orthorhombic Ca<sub>3</sub>(BH<sub>4</sub>)<sub>3</sub>(BO<sub>3</sub>) (Cmc2<sub>1</sub>, No. 36)
functional: r2SCAN
remark: signs depend on the cell's orientation
piezoelectric stress coefficient (e15): -0.14 C/m²
piezoelectric stress coefficient (e24): 0.15 C/m²
piezoelectric stress coefficient (e31): 0.07 C/m²
piezoelectric stress coefficient (e32): 0.14 C/m²
piezoelectric stress coefficient (e33): -0.06 C/m²

cubic Gd<sub>3</sub>Bi<sub>5</sub>O<sub>12</sub> (I-43m, No. 217)
functional: r2SCAN and HSE06
remark: signs depend on the cell's orientation
piezoelectric stress coefficient (e14): 0.20 C/m²

CaMg2BiP (P3m1)
functional: r2SCAN+rVV10 and r2SCAN
remark: signs depend on the cell's orientation
piezoelectric stress coefficient (e15): -0.10 C/m²
piezoelectric stress coefficient (e22): 0.09 C/m²
piezoelectric stress coefficient (e31): -0.05 C/m²
piezoelectric stress coefficient (e33): -0.01 C/m²

hemimorphite (Zn<sub>4</sub>Si<sub>2</sub>O<sub>7</sub>(OH)<sub>2</sub>·H<sub>2</sub>O)
functional: r2SCAN
remark: signs depend on the cell's orientation
piezoelectric stress coefficient (e15): 0.00 C/m²
piezoelectric stress coefficient (e24): 0.01 C/m²
piezoelectric stress coefficient (e31): 0.06 C/m²
piezoelectric stress coefficient (e32): 0.12 C/m²
piezoelectric stress coefficient (e33): -0.67 C/m²

monoclinic BaMg<sub>3</sub>GeN<sub>4</sub> (Cm, No. 8)
functional: r2SCAN
remark: signs depend on the cell's orientation
piezoelectric stress coefficient (e31): -0.05 C/m²
piezoelectric stress coefficient (e32): -0.53 C/m²
piezoelectric stress coefficient (e33): -0.21 C/m²
piezoelectric stress coefficient (e35): 0.29 C/m²

hexagonal WSeS (P-6m2, No. 187)
functional: r2SCAN+rVV10 and r2SCAN
remark: signs depend on the cell's orientation
piezoelectric stress coefficient (e22): 0.00 C/m²

tetragonal Zr<sub>2</sub>FePdBi<sub>2</sub> (I-42d, No. 122)
functional: r2SCAN
remark: signs depend on the cell's orientation
piezoelectric stress coefficient (e14): 0.86 C/m²
piezoelectric stress coefficient (e36): 1.56 C/m²

trigonal Pb<sub>3</sub>Mg<sub>3</sub>(TeO<sub>6</sub>)(PO<sub>4</sub>)<sub>2</sub> (P321, No. 150)
functional: r2SCAN
remark: signs depend on the cell's orientation
piezoelectric stress coefficient (e11): 0.61 C/m²
piezoelectric stress coefficient (e14): -0.72 C/m²

monoclinic CuBeGaSe<sub>3</sub> (Cm, No. 8)
functional: r2SCAN
remark: signs depend on the cell's orientation
piezoelectric stress coefficient (e31): 0.02 C/m²
piezoelectric stress coefficient (e32): 0.12 C/m²
piezoelectric stress coefficient (e33): 0.00 C/m²
piezoelectric stress coefficient (e35): -0.04 C/m²

monoclinic GaSi<sub>3</sub>C<sub>3</sub>N (Pm, No. 6)
functional: r2SCAN
remark: signs depend on the cell's orientation
piezoelectric stress coefficient (e31): -0.06 C/m²
piezoelectric stress coefficient (e32): 0.05 C/m²
piezoelectric stress coefficient (e33): -0.24 C/m²
piezoelectric stress coefficient (e35): -0.11 C/m²

triclinic MnSb<sub>3</sub>(PO<sub>4</sub>)<sub>6</sub> (P1, No. 1)
functional: r2SCAN+U and HSE06
remark: signs depend on the cell's orientation
piezoelectric stress coefficient (e21): 0.03 C/m²
piezoelectric stress coefficient (e22): -0.01 C/m²
piezoelectric stress coefficient (e23): 0.04 C/m²
piezoelectric stress coefficient (e24): -0.09 C/m²
piezoelectric stress coefficient (e25): -0.08 C/m²
piezoelectric stress coefficient (e26): -0.02 C/m²

tetragonal NiTaO<sub>4</sub> (I4<sub>1</sub>md, No. 109)
functional: r2SCAN+U and HSE06
remark: signs depend on the cell's orientation
piezoelectric stress coefficient (e15): 0.31 C/m²
piezoelectric stress coefficient (e31): 0.72 C/m²
piezoelectric stress coefficient (e33): 1.63 C/m²

orthorhombic FeAlO<sub>3</sub>
functional: r2SCAN+U and HSE06
remark: signs depend on the cell's orientation
piezoelectric stress coefficient (e15): -0.30 C/m²
piezoelectric stress coefficient (e24): -0.17 C/m²
piezoelectric stress coefficient (e31): 0.00 C/m²
piezoelectric stress coefficient (e32): 0.22 C/m²
piezoelectric stress coefficient (e33): -0.46 C/m²

monoclinic ZnTiNb<sub>2</sub>O<sub>8</sub> (P2, No. 3)
functional: r2SCAN
remark: signs depend on the cell's orientation
piezoelectric stress coefficient (e34): 4.16 C/m²
piezoelectric stress coefficient (e36): 2.03 C/m²

tetragonal AgCuAl<sub>2</sub>S<sub>4</sub> (I-42m, No. 121)
functional: r2SCAN
remark: signs depend on the cell's orientation
piezoelectric stress coefficient (e14): -0.10 C/m²
piezoelectric stress coefficient (e36): -0.16 C/m²

monoclinic AsOF (Cc, No. 9)
functional: r2SCAN+rVV10 and r2SCAN
remark: signs depend on the cell's orientation
piezoelectric stress coefficient (e31): -0.01 C/m²
piezoelectric stress coefficient (e32): -0.04 C/m²
piezoelectric stress coefficient (e33): 0.59 C/m²
piezoelectric stress coefficient (e35): -0.22 C/m²